At the DFT-PBE level, Zn4Sn2SiGeN8 (space group P1) (-3% biaxial strain in the (001) plane) shows a mean electron mass of 0.16 electron masses.